Computed values

Crystal & Symmetry & Case & Method & Result \\
\hline
PdGa$_{3}$Sn(0 1 0) slab & P2$_{1}$/m, #11 & 7.8 Å thin film & DFT-r2SCAN & E$_{vac}$ − E$_{F}$ 4.3 eV \\
Nb$_{9}$Mo$_{7}$ & Pm$\bar{3}$m, #221 & hafnium incorporated on the molybdenum sublattice (site 2 of 3), 1/14 substitution & DFT-HSE06 & electronic density of states near the Fermi level (within about 0.4 eV) 0.696 states/eV per atom \\